DFT results

With HISS, we obtain for interstitial oxygen near the interface between SiO<sub>2</sub> and Si(110) (site 5.7 Å deep on the a-SiO<sub>2</sub> side of interface 2, coordination 1 H + 1 O for q = 0, 1 H + 1 Si for q = -2) (remark: one site in one model; the defect moves or rebonds away from this site; not converged with the cell's size; the same calculation in HSE06 missed its lab check) a (0/-2) charge transition level above the Si VBM of 0.94 eV.